Al$_2$CuRuCo [P4mm] (+3.6% shear, axes [001] and [100]) was studied in r²SCAN, where its density of states within about 0.2 eV of the Fermi energy equals 0.660 states/eV per atom, its E$_{strained}$ − E$_{unstrained}$ equals 6.814 meV/atom and its shearing stress equals 4.925 GPa.
Within LDA, Bi$_2$Zn$_4$CsAs [P4/mmm] is found to have a density of states within about 0.2 eV of the Fermi energy of 0.227 states/eV per atom.
CTe$_2$ [Cmce] (pressurized to 4 GPa) was studied in r2SCAN+D3(BJ), where its density of states within about 0.2 eV of the Fermi energy equals 0.133 states/eV per atom.
B$_4$N$_2$PAs [Cm] was studied in HSE, where its density of states within about 0.2 eV of the Fermi energy equals 0.109 states/eV per atom.
GaFeY [P4/nmm] (under biaxial strain of +1% in the (110) plane) was studied in rMS-RPBEl, where its density of states within about 0.2 eV of the Fermi energy equals 0.601 states/eV per atom, its E$_{strained}$ − E$_{unstrained}$ equals 1.969 meV/atom and its half-trace of the in-plane stress tensor (compression negative) equals 1.793 GPa.
Within GGA-PBEsol, Ni$_6$FeW [P4/mmm] (pressurized to 10 GPa) is found to have a density of states within about 0.2 eV of the Fermi energy of 1.180 states/eV per atom, a near-E$_F$ spin polarization of -42.22 %, a maximum local spin moment of 2.883 Bohr magnetons, a magnetocrystalline anisotropy energy (positive for an easy axis) of 0.060 meV/atom, a uniaxial magnetocrystalline anisotropy constant K$_u$ (positive for easy axis) of 0.904 MJ/m³ and an orbital moment m$_{orb}$ of the most strongly magnetic element of 0.068 Bohr magnetons.
Ni3Sb2 [Ibam] (on the lattice of Pd3Sb2) was studied in HSEsol, where its density of states within about 0.2 eV of the Fermi energy equals 0.396 states/eV per atom.
Cu$_3$AgSr$_4$ [Pmm2] (under uniaxial strain of +1% in the [100] direction) was studied in BEEF-vdW, where its density of states within about 0.2 eV of the Fermi energy equals 0.572 states/eV per atom.